formula & space group & case & method & remark & result \\
\hline
In$_{2}$SrBaSb$_{2}$ & P-3m1 & constrained to the BaSrAg$_{2}$Sb$_{2}$ lattice & DFT (PBEsol) & - & density of states within about 0.2 eV of the Fermi level 0.295 states/eV per atom \\
NiTa$_{2}$TiSi$_{4}$ & Pmm2 & at a pressure of 1.5 GPa & DFT (PBEsol) & - & density of states within about 0.2 eV of the Fermi level 0.656 states/eV per atom \\
IrNbSi & P-62m & - & WC & - & density of states within about 0.2 eV of the Fermi level 0.811 states/eV per atom \\
AgPtF$_{6}$ & R-3 & under uniaxial strain of +1% in the [1-100] direction & DFT (LDA) & - & density of states within about 0.2 eV of the Fermi level 0.957 states/eV per atom \\
Sc$_{6}$Mg$_{2}$O & Fm-3m & (110) biaxial strain, ε = -4.5% & rev-vdW-DF2 & - & density of states within about 0.2 eV of the Fermi level 1.101 states/eV per atom \\
SiC & P-4m2 & - & LDA+SOC & - & density of states within about 0.2 eV of the Fermi level 0.245 states/eV per atom \\
PbZn$_{5}$Sc$_{2}$ & Amm2 & - & DFT (r2SCAN) & doubtful: the average over energy may be far from the value at the Fermi level itself, and can even change the other way & density of states within about 0.2 eV of the Fermi level 0.408 states/eV per atom \\
ZnCoNb$_{2}$ & P4/mmm & - & r²SCAN+rVV10 & - & density of states within about 0.2 eV of the Fermi level 0.752 states/eV per atom; mean Fermi velocity 3.289 10⁵ m/s \\
InPt$_{6}$Ni & P4/mmm & (100) biaxial strain, ε = -1% & WC & - & density of states within about 0.2 eV of the Fermi level 1.271 states/eV per atom \\
CuCo$_{3}$ & P-6m2 & (0001) biaxial strain, ε = +1.6% & DFT (PBEsol) & - & density of states within about 0.2 eV of the Fermi level 0.994 states/eV per atom; mean Fermi velocity 2.724 10⁵ m/s; spin polarisation near the Fermi level -64.79 %; largest spin moment on one atom 1.578 μB; energy relative to the unstrained cell 7.273 meV/atom; mean in-plane stress, positive in tension 6.795 GPa \\
Pt2NiGa & P4/mmm & - & DFT (LDA) & - & density of states within about 0.2 eV of the Fermi level 0.903 states/eV per atom; mean Fermi velocity 2.834 10⁵ m/s; largest spin moment on one atom 0.000 μB \\
Cu$_{2}$MoZr$_{5}$ & I4/mmm & - & vdW-DF-C09 & - & density of states within about 0.2 eV of the Fermi level 1.183 states/eV per atom \\
ScRhGeAl4 & P4/mmm & - & DFT (r2SCAN) & - & density of states within about 0.2 eV of the Fermi level 0.286 states/eV per atom; shear modulus (Hill average) 58.33 GPa; Young's modulus (Hill average) 148.3 GPa; elastic constant C11 209.8 GPa; elastic constant C12 48.00 GPa; elastic constant C13 62.37 GPa \\
Hf2MoCd & P4/mmm & - & DFT (PBEsol) & - & density of states within about 0.2 eV of the Fermi level 0.740 states/eV per atom; mean Fermi velocity 3.848 10⁵ m/s; shear modulus (Hill average) 51.05 GPa; Young's modulus (Hill average) 135.1 GPa; elastic constant C11 218.4 GPa; elastic constant C12 105.0 GPa \\
1T-PdSe$_{2}$ & - & [0001], [1-100] shear strain component = +3.6% & OFR2 & - & density of states within about 0.2 eV of the Fermi level 0.397 states/eV per atom; mean Fermi velocity 5.347 10⁵ m/s; energy relative to the unstrained cell 1.675 meV/atom; shear stress 0.789 GPa \\
NiBa$_{2}$P$_{2}$ & I4/mmm & at a pressure of 2 GPa & DFT (PBEsol) & doubtful: the average over energy may be far from the value at the Fermi level itself, and can even change the other way & density of states within about 0.2 eV of the Fermi level 0.911 states/eV per atom \\
CoMgK$_{2}$H$_{6}$ & P-3m1 & at a pressure of 7.5 GPa & r²SCAN+rVV10 & - & density of states within about 0.2 eV of the Fermi level 0.286 states/eV per atom \\
Ni$_{5}$GeSi & P4/mmm & - & DFT (PBEsol) & - & density of states within about 0.2 eV of the Fermi level 0.251 states/eV per atom \\
SnPd$_{3}$ & Fm-3m & constrained to the Cu$_{3}$Sn lattice & hybrid DFT (HSE06) & - & density of states within about 0.2 eV of the Fermi level 0.285 states/eV per atom; mean Fermi velocity 11.96 10⁵ m/s \\
Al$_{4}$IrNiLu$_{2}$ & Amm2 & (010) biaxial strain, ε = +3% & vdW-DF & - & density of states within about 0.2 eV of the Fermi level 0.504 states/eV per atom \\
HgGeBi$_{2}$ & I-42d & under uniaxial strain of -0.8% in the [110] direction & DFT (r2SCAN) & - & density of states within about 0.2 eV of the Fermi level 0.147 states/eV per atom; energy relative to the unstrained cell 0.312 meV/atom; uniaxial stress, positive in tension -0.321 GPa \\
InGa$_{3}$As$_{2}$Bi$_{2}$ & Pmm2 & constrained to the InGa$_{3}$As$_{2}$Sb$_{2}$ lattice & DFT (PBEsol) & - & density of states within about 0.2 eV of the Fermi level 0.050 states/eV per atom \\
TiYF$_{6}$ & Fm-3m & (110) biaxial strain, ε = -0.5% & DFT (PBEsol) & - & density of states within about 0.2 eV of the Fermi level 0.871 states/eV per atom; spin polarisation near the Fermi level 100 %; largest spin moment on one atom 0.682 μB; energy relative to the unstrained cell 0.361 meV/atom; mean in-plane stress, positive in tension -0.721 GPa \\
Pb$_{6}$Pt$_{2}$SrBa & Amm2 & - & DFT (PBEsol) & - & density of states within about 0.2 eV of the Fermi level 0.415 states/eV per atom \\